DFT results

Crystal; Symmetry; System; Method; Pairing energy (isolated defects minus complex) for (F(O)–F(O))^{••} formed from F(O)^{•} + F(O)^{•} [eV]
monoclinic ZrO2; No. 14; F–F complex (F(O)–F(O)); r2SCAN; -0.18